ordered Sr0.5Ca0.5TiO3 (I-42m)
functional: GW (G0W0 from r2SCAN)
computed energy gap: 3.8 eV

In3P2As (P63mc), (10-10) surface, 7.3 Å film
functional: HSEsol
computed energy gap: 1.6 eV

Rb3O4F (I4/mmm)
functional: HSE12s
computed energy gap: 0.0 eV

RbLiTeCl6 (P312), (11-20) surface, 9.9 Å film
functional: HSE06
computed energy gap: 3.1 eV

(100) MnPdP surface (P4/nmm), 7.3 Å film
functional: r2SCAN
computed energy gap: 0.0 eV

PbSn3Se4 (Pm)
functional: r2SCANh
computed energy gap: 1.0 eV

(11-20) PtPdNi2 surface (R-3m), 4.0 Å film
functional: HSE06
computed energy gap: 0.0 eV

(11-20) ordered YAs0.5Sb0.5 surface (P6_3/mmc), 4.2 Å film
functional: HSEsol
computed energy gap: 1.4 eV

Sc3RhGaAl2Sn2, (010) film, about 12 Å thick ({10-10} on the underlying hexagonal axes), with Zr for the outermost Sc
functional: BEEF-vdW
computed energy gap: 0.0 eV

Ta4C2SbAs (P-6m2), (11-20) surface, 6.6 Å film
functional: r2SCAN+SOC
computed energy gap: 0.0 eV

LuO2 (C2/m)
functional: r2SCAN+D4
computed energy gap: 4.3 eV

BaMgF4, thin film exposing the (010) face, about 7 Å thick, with H for the outermost F
functional: LDA
computed energy gap: 3.0 eV